Formula	Symmetry	Case	Theory	Remark	Substitution energy [eV]
InNiSn	F-43m, cubic	Co_Ni center, 1 out of 8	LDA	doubtful: it includes the strain energy of another functional's geometry	0.44